Calculated properties

With HSE06 on r2SCAN geometries, we obtain for a Zn atom (bonded to 4 O; 3.60 Å from the defect) at an O vacancy holding two H (charge 0; as two H on metals; the missing O was bonded to 1 Ga and 2 Zn; nearest metals Zn at 1.5 Å, Zn at 2.7 Å, Zn at 2.8 Å, Zn at 3.5 Å and Ga at 3.5 Å) in amorphous InGaZnO4 (remark: such values missed their lab check; a learned potential made the glass; the structure isn't a minimum in HSE06; includes a lasting rearrangement of the glass) a ⁶⁷Zn quadrupolar coupling constant C_Q of 40.6 MHz.